Calculated properties

At the DFT (r2SCAN) level, the recoil ejection of HCl from the surface of reconstructed amorphous SiO2 surface with free OH, with 2.8 HCl/nm² added (non-covalently held HCl, kicked as one body along the outward surface normal, Cl depth 1.35 Å from the topmost atom, 1.45 nm² cell, 0 K) (remark: a learned potential made the glass; on a coarse k-mesh that may miss the band edges) shows a computed pre-recoil slab bandgap of 6.19 eV.